DFT results

compound & space group & system & theory & remark & result \\
\hline
CsInF$_{3}$ & R$\bar{3}$, no. 148 & - & DFT (r2SCAN) & - & directional harmonic mean hole mass ⟨1/m$_{h}$*⟩⁻¹ 1.437 mₑ; isotropic shear modulus μ (Hill approximation) 5.25 GPa; VRH-averaged elastic modulus E 15.06 GPa; elastic stiffness c11 43.93 GPa; elastic stiffness c12 40.05 GPa; elastic stiffness c13 32.29 GPa \\
CdI2-type SiS$_{2}$ & P$\bar{3}$m1, no. 164 & two-dimensional crystal, 1L nanosheet & r²SCAN+D3(BJ) & doubtful: two programs disagree under rVV10 & directional harmonic mean hole mass ⟨1/m$_{h}$*⟩⁻¹ 0.330 mₑ \\
Sc$_{2}$Ga$_{3}$AlN$_{6}$ & Cmmm, no. 65 & - & DFT (r2SCAN) & - & directional harmonic mean hole mass ⟨1/m$_{h}$*⟩⁻¹ 0.403 mₑ \\
AlVO$_{4}$ & Fd$\bar{3}$m, no. 227 & - & DFT (r2SCAN) & - & directional harmonic mean hole mass ⟨1/m$_{h}$*⟩⁻¹ 1.416 mₑ \\
MoSSe & R3m, no. 160 & two-dimensional crystal, N = 2 layers & MS1 & - & directional harmonic mean hole mass ⟨1/m$_{h}$*⟩⁻¹ 1.102 mₑ \\
In$_{2}$AlGaO$_{6}$ & Cm, no. 8 & - & rev-vdW-DF2 & doubtful & directional harmonic mean hole mass ⟨1/m$_{h}$*⟩⁻¹ 1.629 mₑ \\
Ga$_{2}$SiGeO$_{6}$ & P31m, no. 157 & - & DFT-PBEsol & - & directional harmonic mean hole mass ⟨1/m$_{h}$*⟩⁻¹ 0.981 mₑ; energy relative to the composition-weighted average of GaGeO$_{3}$ and GaSiO$_{3}$ in their P$\bar{3}$1m forms -12.45 meV atom⁻¹ \\
MgLi$_{2}$SiSe$_{4}$ & I$\bar{4}$2m, no. 121 & - & DFT-PBEsol & - & directional harmonic mean hole mass ⟨1/m$_{h}$*⟩⁻¹ 1.204 mₑ; isotropic shear modulus μ (Hill approximation) 14.47 GPa; VRH-averaged elastic modulus E 38.50 GPa; elastic stiffness c11 55.35 GPa; elastic stiffness c12 37.35 GPa; elastic stiffness c13 29.29 GPa \\
Sr$_{2}$SnI$_{6}$ & C2/m, no. 12 & - & optB86b-vdW & - & directional harmonic mean hole mass ⟨1/m$_{h}$*⟩⁻¹ 1.204 mₑ \\
KAuCdS2 & P2/c & - & DFT-PBEsol & - & directional harmonic mean hole mass ⟨1/m$_{h}$*⟩⁻¹ 0.889 mₑ; isotropic shear modulus μ (Hill approximation) 9.30 GPa; VRH-averaged elastic modulus E 24.67 GPa; Poisson's ratio (Hill) 0.326; polycrystalline P-wave velocity 2.580 km/s \\
Cs$_{2}$Rb$_{2}$OAt$_{2}$ & I4/mmm, no. 139 & - & r²SCAN+D4 & doubtful & directional harmonic mean hole mass ⟨1/m$_{h}$*⟩⁻¹ 1.609 mₑ \\
Si3GeS4Se4 & P1 & - & rev-vdW-DF2 & doubtful & directional harmonic mean hole mass ⟨1/m$_{h}$*⟩⁻¹ 2.228 mₑ \\
monoclinic ordered In0.1Ga0.1Al0.8As0.8Sb0.2 & C2, No. 5 & - & EV93 & doubtful & directional harmonic mean hole mass ⟨1/m$_{h}$*⟩⁻¹ 0.394 mₑ \\
Fr$_{4}$K$_{2}$I$_{3}$Cl$_{3}$ & P$\bar{3}$m1, no. 164 & - & SG4 & - & directional harmonic mean hole mass ⟨1/m$_{h}$*⟩⁻¹ 2.776 mₑ; isotropic shear modulus μ (Hill approximation) 4.95 GPa; VRH-averaged elastic modulus E 12.84 GPa; elastic stiffness c11 15.47 GPa; elastic stiffness c12 6.78 GPa; elastic stiffness c13 8.64 GPa \\
ScIn2N3 & P-3m1 & - & r²SCAN+D3(BJ)-ATM & - & directional harmonic mean hole mass ⟨1/m$_{h}$*⟩⁻¹ 0.427 mₑ \\
CsRb$_{3}$Li$_{2}$Sb$_{2}$ & Pm, no. 6 & - & vdW-DF-C09 & doubtful & directional harmonic mean hole mass ⟨1/m$_{h}$*⟩⁻¹ 2.117 mₑ \\
MgZnPb6S6Se2 & Imm2 & - & DFT (r2SCAN) & - & directional harmonic mean hole mass ⟨1/m$_{h}$*⟩⁻¹ 0.151 mₑ \\
Sn3Se2S4 & P-1 & sheet, 1 layer & DFT (LDA) & - & directional harmonic mean hole mass ⟨1/m$_{h}$*⟩⁻¹ 0.433 mₑ \\
Mg$_{2}$ZnS$_{2}$Se & Cmc2$_{1}$, no. 36 & - & DFT (LDA) & - & directional harmonic mean hole mass ⟨1/m$_{h}$*⟩⁻¹ 0.559 mₑ \\
In$_{4}$GaAs$_{4}$Sb & I$\bar{4}$m2, no. 119 & - & hybrid DFT (HSE06) & doubtful: the gap is so narrow that the bands may be inverted & directional harmonic mean hole mass ⟨1/m$_{h}$*⟩⁻¹ 0.043 mₑ \\
LaYAl$_{2}$O$_{6}$ & Imm2, no. 44 & - & vdW-DF-cx & doubtful & directional harmonic mean hole mass ⟨1/m$_{h}$*⟩⁻¹ 1.032 mₑ \\
ZnPSeS2 & C2/m & - & DFT (LDA) & - & directional harmonic mean hole mass ⟨1/m$_{h}$*⟩⁻¹ 0.608 mₑ \\
chalcopyrite AgInS$_{2}$ & I$\bar{4}$2d, no. 122 & - & DFT-PBEsol & doubtful: the gap is so narrow that the bands may be inverted & directional harmonic mean hole mass ⟨1/m$_{h}$*⟩⁻¹ 0.150 mₑ \\
ordered In$_{0.25}$Ga$_{0.75}$Se & P2/m, no. 10 & - & PBEsol+D3(BJ) & - & directional harmonic mean hole mass ⟨1/m$_{h}$*⟩⁻¹ 0.254 mₑ \\